DFT results

Crystal, Space group, Method, Result
CuAl3, P4/mmm, PET-OMat-S (machine-learned potential), V/N 14.9 Å^3/atom
rhombohedral Al4NP3, R3m, GGA-PBE, orientationally averaged effective hole mass (harmonic average) 0.359 m_0; Voigt–Reuss–Hill shear modulus 43.65 GPa; VRH-averaged elastic modulus E 113.2 GPa; stiffness matrix element C11 144.9 GPa; stiffness matrix element C12 68.70 GPa